{"formula": "polar-face SiO₂/4H-SiC structure with one C atom near the interface replaced by Si", "case": "6.4 Å from the SiO₂/4H-SiC(0001) interface (Si face, interface 1), on the SiC side, site bonded to 4 Si", "xc": "r2SCAN", "remark": "one site in one model; one charge is only metastable; the same calculation in HSE06 missed its lab check", "transition level above valence band of 4H-SiC (+2/+1) [eV]": -0.31}